crystal	symmetry	theory	states at the Fermi level [per eV per atom]
PdPt4Se8	R-3m	r2SCAN	0.16